Formula & Space group & Case & Functional & Theoretical band gap [eV] \\
\hline
Al4AsSb3 & Amm2 & - & HSE06 & 1.17 \\
AlYF$_6$ & Fm$\bar{3}$m, cubic & - & mBEEF & 7.92 \\
Al$_2$In$_2$N$_3$As & Pm, monoclinic & - & BLYP & 0.00 \\
HgLiAgSiSe$_4$ & I$\bar{4}$, tetragonal & - & mBJ & 1.40 \\
PtRuCaSi$_2$ & I$\bar{4}$m2, tetragonal & - & optB86b-vdW & 0.00 \\
PtTiBa$_2$O$_6$ & Fm$\bar{3}$m, cubic & in the Ba$_2$ZrPtO$_6$ lattice & TASK & 1.04 \\
Au$_3$CuBa$_4$ & P$\bar{6}$m2, hexagonal & - & HSE06 & 0.00 \\
Ga2TeS & P63mc & +0.8% biaxial strain in the (0001) plane & HSE06+D3 & 1.50 \\